Simulation summary

RhSe2Cl7 [P21/c], K on Rh's site by the study of a defect (r²SCAN+rVV10, against HSE06's band edges) -> E$_{f}$(defect) at E$_{F}$ = (E$_{V}$ + E$_{C}$)/2 for the most favorable chemical potentials 1.73 eV
Mg$_{2}$NbN$_{3}$ [C2/c] by hybrid DFT (HSE06) -> formation energy -1.07 eV/atom
(30$\bar{3}$2)-oriented ErRhSn surface [P$\bar{6}$2m] by DFT (r2SCAN) -> surface formation energy 1.27 J/m²
Cd$_{4}$ZnTe$_{5}$ [I$\bar{4}$] by DD-r²SCANH with spin-orbit coupling -> energy by which the lowest direct gap exceeds the band gap with the DD-r2SCANH functional 0.00 eV